| formula | case | theory | remark | result |
|---|---|---|---|---|
| amorphous In-Ga-Zn oxide (In:Ga:Zn = 2:2:1) | O atom (neighbours Ga at 1.81 Å (which has 4 O), Zn at 1.91 Å (4 O), In at 2.11 Å (6 O)), defect-free, quenched sample 3, 1 eV broadening, energy scale calibrated to ZnO's measured peak | r2SCAN with half a core hole | not checked against measurements; a learned potential made the glass | X-ray absorption cross-section σ at O K-edge peak 1 of 2 0.94 Mb; oxygen K-edge photoabsorption cross section at peak 2 of 2 0.95 Mb |
| amorphous phase of InGaZnO4 (270 K/ps quench) | O atom (bonded to 3 In and 1 Zn; 3.87 Å from the defect) at interstitial H (charge -1; as a hydroxyl; nearest metals Zn at 2.2 Å, Zn at 2.3 Å, In at 2.5 Å, In at 2.6 Å and In at 2.7 Å) | r²SCAN | such values missed their lab check; a learned potential made the glass; metals trap two of the electrons, and in HSE06 such forms are almost never as stable as charge +1; includes a lasting rearrangement of the glass | ¹⁷O C_Q 1.96 MHz; electric-field-gradient (EFG) asymmetry η 0.72 |
| gas-phase ion-pair formation e⁻ + InMe2(vinyl) → InMe(vinyl)⁺ + CH3⁻ + e⁻ | - | B2GP-PLYP-D3(BJ)//ωB97X-D3(BJ) | not checked against measurements | thermodynamic threshold energy at 0 K 8.55 eV |
| Zr in place of Hf at the 180° domain wall on (010) in polar orthorhombic (Pca21) HfO2 | with the tetragonal pattern reversed and the polar layers in register, which is locally Pbca, at +1% biaxial strain across the polar axis, charge 0, defect at (0, 0, 0) of the non-polar parent's cell, one defect per 53 Å² of wall, wall moving with oxygen crossing the cation plane | r2SCAN+rVV10 | not checked against measurements | energy barrier for the domain wall to step through the defect in the easier direction 0.860 eV; energy barrier for the DW to step through the point defect, hard direction of motion 0.865 eV; overall DW propagation barrier across the defect site (easier direction) 0.866 eV; overall energy barrier for the domain wall to pass the defect, harder direction 0.868 eV; pristine-wall migration barrier for the same area of wall 0.860 eV |
| SiMe3(OEt) adsorbed on Si(100)-(2×1), with one Cl on each dimer atom | undissociated, 0.85 molecules/nm² | rev-vdW-DF2//r2SCAN+rVV10 | not checked against measurements | Ead (negative values indicate attraction to the surface) -0.38 eV |
| gaseous SnCl3(OSiMe3) | name: trichloro(trimethylsiloxo)tin | ωB97X-D3(BJ) | - | zero-point energy correction 3.266 eV |
| monolayer GaSe-type AlS on a polar monolayer of CuInP2S6 | √3×√3 on 1×1 cells, rotated by 30°, the polar layer strained to fit, the polar layer's dipole towards GaSe-type AlS, which lies on its side with the Cu | r2SCAN+rVV10 | not checked against measurements | valence band maximum relative to the vacuum above (at Γ in the supercell's folded zone) -6.029 eV; layer 1 contribution to the VBM (layers counted from the bottom) 100 %; layer 2 contribution to the VBM (layers counted from the bottom) 0.00 %; conduction band minimum relative to the vacuum above (at M in the supercell's folded zone) -4.039 eV; layer 1 contribution to the CBM (layers counted from the bottom) 3 %; layer 2 contribution to the CBM (layers counted from the bottom) 97 % |
| rupture of the Si–Cl bond in SiCl3-Cl by hydrolysis in aqueous medium with HF as promoter | explicit solvation by 3 further H2O, 1 mol dm⁻³ etchant, by an associative mechanism | ωB97M-V/SMD//B3LYP-D4 | this method missed its lab check | Gibbs energy change ΔG for forming the prereaction complex from the separated reactants at 25 °C 36.1 kJ mol⁻¹; relative Gibbs energy of TS1 (Si-F bond forming and H transfer, 25 °C, separated reactants taken as zero) 54.2 kJ mol⁻¹; relative Gibbs energy of intermediate 1 (adduct, 25 °C, separated reactants = 0) -0.5 kJ mol⁻¹; Gibbs free energy of TS2 (Si–O bond formation) relative to the separated reactants at 25 °C 16.9 kJ mol⁻¹; Gibbs free energy of the second intermediate (adduct) relative to the separated reactants at 25 °C -4.7 kJ mol⁻¹; Gibbs energy ΔG at 25 °C of the third TS referenced to the separated reactants (Si–F bond rupture accompanied by 2 hydrogen transfers) 52.8 kJ mol⁻¹ |
| clean W(110) | reaction Mo(PhEt)2 → C16H19Mo* + H* (by C-H scission; Mo(PhEt)2 = bis(ethylbenzene)molybdenum) at a full inhibitor layer of butanethiol (bound by BuSH → C4H9* + S* + ½ H2; 2.7 per nm²), less one molecule per cell,, 1.48 nm² periodic slab, gas held at 10 Pa | transition-state theory on r2SCAN+rVV10 | not checked against measurements; with estimated vibrations | log10(A / s⁻¹) for the reaction from the adsorbed state at 250 °C 11.6; log10 of the rate constant from the adsorbed state in s⁻¹ at 250 °C 11.7; log10 of the backward rate constant (s⁻¹) at 250 °C 3.6 |
| (101) face of alpha-cristobalite SiO2 carrying 4.9 hydroxyls per square nanometre as single silanols | O atom (in C12H29HfO4; bonded to H, C and Hf; donating an H bond to O) of reacted Hf(OiPr)4 (turned into C12H29HfO4 (with H from the slab, on O)), 0.61 nm⁻² coverage | r2SCAN ΔSCF on r2SCAN+rVV10 geometries | its lab check passed, but had no case like this; other products may be lower | O 1s core-electron binding energy (CEBE) from the adsorbate-free substrate's vacuum level on a scale anchored to one measured line 538.43 eV; O 1s binding energy shift relative to the substrate peak 0.46 eV; O 1s BE shift from the substrate line (initial-state part only) 0.52 eV; final-state component of the O 1s CLS (referenced to the substrate line) -0.06 eV |
| amorphous oxide with a metal composition of In:Ga:Zn = 2:1:1 | O atom (bonded to 1 In, 1 Ga and 1 Zn; 3.92 Å from the defect) at an O vacancy (charge 0; the missing O was bonded to 3 In and 1 Ga; nearest metals In at 1.5 Å, In at 1.9 Å, Ga at 2.4 Å, In at 2.8 Å and Zn at 3.2 Å) | HSE06 on r2SCAN geometries | such values missed their lab check; a learned potential made the glass; includes a lasting rearrangement of the glass | ¹⁷O C_Q 3.80 MHz |
| gaseous MoCl2(NCMe)2⁺ | quartet, cation of: bis(acetonitrile)dichloromolybdenum | B2GP-PLYP-D3(BJ)//ωB97X-D3(BJ) | - | ΔE_elec (doublet − quartet) 0.33 eV |